When the CuGa3Nd3 (20-1) surface [C2/m, #12] is calculated with r²SCAN, the adsorption energy of whole CH4 in r2SCAN is -0.19 eV.

We ran r²SCAN on cubic HfO2 and found that its formation energy is -3.72 eV per atom. As measured, HfO2 (monoclinic, P21/c) has a formation enthalpy of -1144.7 kJ/mol (298 K).